We ran PBEsol on r²SCAN geometries on an excess Mg atom in non-crystalline SiO2 (charge state +1, EF at midgap, averaged over the lowest-energy site of each cell) (remark: not checked against measurements; a learned potential made the glass) and found that its solution energy with respect to elemental bulk Mg is 0.64 eV and its formation energy with μ_Mg set to the energy of an isolated Mg atom is -1.08 eV. We ran PBEsol + Boltzmann transport with a constant mean free path on LiHg3 in P63/mmc (r2SCAN structure) (remark: the same calculation in r2SCAN missed its lab check) and found that its apparent Hall density at T = 295 K based on the magnitude of the average RH is 6.41 ×10²² cm⁻³ and its Hall mobility μH at 295 K per nanometer of mean free path is 0.753 cm² V⁻¹ s⁻¹. When the removal of one surface atom as GeI2(g) on mixed H/I-terminated Ge(111), made from the one-H-per-top-Ge-atom surface by replacing 7.2 H per nm² with I (simulation cell with a 1.25 nm² cross-section parallel to the surface) is calculated with rev-vdW-DF2//r²SCAN+rVV10 (remark: not checked against measurements; an upper bound), the minimum removal energy over the sites sampled, any ligands coming from the surface is 2.21 eV. We ran r2SCAN meta-GGA on an O atom (bonded to 2 In and 1 Ga at 1.86 to 2.10 Å) in In-Ga-Zn oxide (amorphous, 4:1:1 metal atomic ratio) (pristine, quenched model 3) (remark: such values missed their lab check; a learned potential made the glass) and found that its NQCC C_Q for ¹⁷O is 4.56 MHz and its quadrupole asymmetry parameter η is 0.17. We ran rev-vdW-DF2 on the reaction TaCp(CO)3* → TaCp(CO)2* + CO* on Si-terminated TaSi2(10-12) (remark: this method puts whole depositions too far uphill; the surface itself rearranges) and found that its reaction energy for separately adsorbed reactants and products is -0.57 eV. When Ta solute atom at the [001] symmetric tilt Σ5 (310) grain boundary in face-centred cubic Rh (Γ = 1/0.91 atoms/nm²) is calculated with DFT (PBEsol) (remark: only its sign in r2SCAN was checked against measurements), the Δ(2γ_int) per solute atom in the Rice-Wang model, solute at its most stable site on either fracture surface (negative = embrittling) is -0.15 eV. We ran PBEsol (partly with r²SCAN force constants) + T-matrix and Boltzmann transport on Bi at a substitutional site in C in Fd-3m (defects of charge +1, ignoring scattering from mobile carriers) (remark: the same calculation in r2SCAN missed its lab check on dopants that give free carriers; from a small supercell, whose images affect the defect strongly) and found that its lattice thermal conductivity κL (300 K, 1e17 defects/cm³) is 2280 W m-1 K-1, its κ_lat(300 K) at a defect concentration of 1×10¹⁸ cm⁻³ is 2090 W m-1 K-1, its κph (T = 300 K, n_def = 1 × 10¹⁹ cm⁻³) is 1380 W m-1 K-1 and its phononic thermal conductivity at 300 K with 1 × 10²⁰ defects per cubic centimeter is 412 W m-1 K-1. When a Ga atom (bonded to 4 O; 3.51 Å from the defect) at an O vacancy (charge 0; the missing O was bonded to 3 In and 1 Ga; nearest metals Ga at 1.6 Å, In at 1.9 Å, In at 2.4 Å, In at 2.4 Å and Ga at 3.5 Å) in In-Ga-Zn oxide (amorphous, 2:1:2 metal atomic ratio) is calculated with r2SCAN meta-GGA (remark: not checked against measurements; a learned potential made the glass; with the core hole its sign may differ), the initial-state gallium 1s core-electron binding energy minus its mean value in the film without defects is -0.12 eV and the initial-state Ga 1s core-level shift (CLS) from the same atom's binding energy in the pristine structure is 0.02 eV. When the gas-phase reaction e + CFClBrI → CFClI + Br⁺ + 2e is calculated with ωB97M-V//ωB97X-D3(BJ), the reaction threshold energy from thermochemistry at 0 K is 14.16 eV. When a missing In atom in InGaZnO4 in P2/m (Ga and Zn arranged in rows, -3 charge state, 6-fold oxygen-coordinated In site, bond lengths 2.15 to 2.21 Å) is calculated with r2SCAN meta-GGA (remark: such values missed their lab check, which had only other elements), the mean In 3d BE shift vs. defect-free bulk in the initial-state approximation (4 atoms 3.2 Å from the defect centre, lower-valued of 2 groups at this distance) is -1.21 eV, the initial-state In 3d core-level binding energy shift relative to the pristine crystal, averaged over 2 atoms at 3.2 Å from the defect center (higher value of 2 inequivalent site types at that distance) is -1.09 eV and the initial-state chemical shift of the Zn 2p binding energy with respect to the defect-free host, averaged over 2 atoms located 3.5 Å from the center of the defect is -0.90 eV. We ran scalar-relativistic r²SCAN on an isolated pair of neutral Ag and Sb atoms (lowest electronic state found, spin-unrestricted) and found that its expectation value of the total spin-squared operator S² at r = 1.4 Å is 2.01, its expectation value of the total spin-squared operator S² at r = 1.5 Å is 2.01, its expectation value of the total spin-squared operator S² at r = 1.6 Å is 2.01, its expectation value of the total spin-squared operator S² at r = 1.8 Å is 2.01, its expectation value of the total spin-squared operator S² at r = 2 Å is 2.01 and its expectation value of the total spin-squared operator S² at r = 2.2 Å is 2.01. We ran transition-state theory on rev-vdW-DF2//r²SCAN+rVV10 on the reaction O-H* + Hf(NMe2)4 → O-Hf(NMe2)3* + HNMe2 (Hf(NMe2)4 = tetrakis(dimethylamido)hafnium) at a full inhibitor layer of HCOOH (bound by HCOOH + OH* → CHO2* + H2O; 4.1 per nm²), less one molecule per cell, on a-SiO2 (4.1 OH/nm²) (1.45 nm² supercell, gas pressure 10 Pa) (remark: not checked against measurements; from a constrained structure, not a true saddle; one patch of a glass that a learned potential made; the slab has a lower form; with estimated vibrations) and found that its log10 of the net rate per site in s⁻¹ at 150 °C, ignoring competing reactions is 3.0, its log10 of the net rate per site in s⁻¹ at 250 °C, ignoring competing reactions is 1.4 and its log10 of the net rate per site in s⁻¹ at 350 °C, ignoring competing reactions is 0.4. We ran HSE06 on r²SCAN geometries on an extra Na atom in amorphous La2Si2O7 (charge +1, mean over cells) (remark: not checked against measurements; a learned potential made the glass) and found that its ΔE‡ for 10 Å migration from the lowest-energy site is 1.88 eV. When the reaction RuCl2* → RuCl* + Cl* on Ru(0001) is calculated with rev-vdW-DF2 (remark: this method puts whole depositions too far uphill), the reaction energy for separately adsorbed reactants and products is -0.32 eV. We ran transition-state theory with Eckart tunneling on CCSD(T)//ωB97X-D3(BJ) on HfCl4 + HCOOH → Hf(HCOO)Cl3 + HCl (gas-phase protonolysis) (remark: the same calculation in ωB97M-V missed its lab check on rates; its basis overbinds saddles with such heavy atoms, so the barrier is probably too low) and found that its base-10 logarithm of the limiting high-pressure rate constant k∞ in cm³ molecule⁻¹ s⁻¹ at 100 °C is -14.9, its base-10 logarithm of the limiting high-pressure rate constant k∞ in cm³ molecule⁻¹ s⁻¹ at 200 °C is -14.7, its base-10 logarithm of the limiting high-pressure rate constant k∞ in cm³ molecule⁻¹ s⁻¹ at 300 °C is -14.4 and its base-10 logarithm of the limiting high-pressure rate constant k∞ in cm³ molecule⁻¹ s⁻¹ at 400 °C is -14.2. When the reaction SiH2F2* → SiHF2* + H* on Si-terminated tetragonal WSi2(112) is calculated with rev-vdW-DF2 (remark: not checked against measurements), the reaction energy for separately adsorbed reactants and products is -1.11 eV. When SiF3N(CH3)2* dissociation to SiF2N(CH3)2* + F* on Si-terminated RhSi(011), a MnP-type structure indexed with b < a < c is calculated with r²SCAN+rVV10//rev-vdW-DF2 (remark: the same calculation in rev-vdW-DF2 missed its lab check; the saddle is mainly another motion than the bond's breaking), the Ea from the adsorbed reactant is 0.25 eV and the TS energy vs. gas-phase reactant is -0.84 eV. When a P interstitial in molybdenite (MoS2) in P63/mmc is calculated with HSE06 hybrid DFT (remark: a lower state may be missing; this method missed its lab check), the (0/1-) charge transition level above the VBM is 0.17 eV and the (0/1-) charge transition level below the CBM is 1.28 eV. When the reaction O-H* + AlMe3 → O-AlMe2* + CH4 (AlMe3 = trimethylaluminium) on Cu2O(100) with 5.6 bridging OH per 100 Å² (model for the native oxide on copper) (1.43 nm² supercell, gas pressure 10 Pa) is calculated with transition-state theory on rev-vdW-DF2//r²SCAN+rVV10 (remark: this method missed its lab check on sticking probabilities), the log10 of the net rate per site in s⁻¹ at 150 °C, ignoring competing reactions is 4.5, the log10 of the net rate per site in s⁻¹ at 250 °C, ignoring competing reactions is 4.4, the log10 of the net rate per site in s⁻¹ at 350 °C, ignoring competing reactions is 4.3 and the log10 of the net rate per site in s⁻¹ at 450 °C, ignoring competing reactions is 3.9. We ran LC-ωPBE-D3(BJ)/SMD//B3LYP-D4 on the H3PO4-aided B-O hydrolysis step in the aqueous etching of borosilicate glass (cluster model BF2-OSi(OH)3) (explicit solvation by 3 further H2O, 1 mol dm⁻³ etchant, by an associative mechanism) (remark: this method missed its lab check; no saddle was found, so a constrained structure stands in for it; in ωB97M-V/SMD it lies below a neighboring minimum, so is no barrier from that side) and found that its G(TS1) − G(separated reactants) for B–O formation at 25 °C is 13.5 kJ mol⁻¹. When HBr attack on an In(OH)2(H2O)-OIn(OH)2(H2O) cluster representing In2O3 with In–O bond rupture in aqueous medium (1 M pre-complexed etchant, +3 explicit H2O, new metal-ligand bond forms first) is calculated with ωB97M-V/SMD//B3LYP-D4 (remark: this method missed its lab check; a structure keeps a stray imaginary mode; includes the metal's uptake of water; the metal may hold too few waters; forms with a further bridge, which can be much lower, were left out), the ΔG of the intermediate vs. separated reactants (bond intact, new ligand other than H2O on the metal, 25 °C) is -122.1 kJ mol⁻¹. When the isolated neutral O–Xe diatomic system (lowest electronic state found, relative to the separated-atom limit) is calculated with scalar-relativistic ωB97M-V (remark: not checked against measurements), the pair potential V(r) at r = 1.1 Å is 43.57 eV, the pair potential V(r) at r = 1.2 Å is 25.41 eV, the pair potential V(r) at r = 1.3 Å is 14.45 eV, the pair potential V(r) at r = 1.4 Å is 7.962 eV, the pair potential V(r) at r = 1.5 Å is 4.215 eV and the pair potential V(r) at r = 1.6 Å is 2.134 eV. We ran r2SCAN meta-GGA on an H atom (neighbours Zn at 1.67 Å (which has 3 O), Zn at 1.73 Å (4 O); nearest O at 2.38 and 2.52 Å) with the most spin in its sphere at interstitial H (charge 0; as H on metal; nearest metals Zn at 1.7 Å, Zn at 1.7 Å, In at 3.0 Å, Ga at 3.3 Å and Zn at 3.7 Å) in In-Ga-Zn oxide (amorphous, 5:1:6 metal atomic ratio) (remark: a learned potential made the glass; the structure isn't a minimum in HSE06; this form is never the stable one in HSE06) and found that its ¹H isotropic hyperfine coupling constant is 536 MHz, its principal value of A(¹H) with the smallest magnitude is 534 MHz, its ¹H A-tensor principal value (middle by absolute value) is 535 MHz and its largest-magnitude eigenvalue of the ¹H hyperfine matrix is 539 MHz. When atomic P adlayer on Si-terminated tetragonal MoSi2(112) (1.24 nm² of surface per periodic cell) is calculated with rev-vdW-DF2 (remark: the surface itself rearranges; may be far too high, as forms that rebuild the surface were set aside), the Φ(θ = 14.5 nm⁻²) is 5.46 eV and the layer-averaged Bader charge of the adsorbates at a surface density of 14.5 nm⁻² is -0.41 e.